a single Cu adatom on Cu(100) with W in a quarter of its top layer; r²SCAN+rVV10 (remark: this method missed its lab check on metal adatoms; the added element's arrangement is assumed); energy change on adsorbing an isolated atom on the surface (negative if bound): -3.785 eV
a single Mo adatom on one layer of pseudomorphic Nb on Mo(110); RPBE (remark: the same calculation in r2SCAN+rVV10 missed its lab check on metal adatoms; the added element's arrangement is assumed); energy change on adsorbing an isolated atom on the surface (negative if bound): -3.844 eV